First-principles data

According to PET-OMat-S (machine-learned potential), V6AlSiC4 [P-6m2, hexagonal] has a lowest optical phonon at the zone centre (negative if imaginary) of 87.70 cm⁻¹.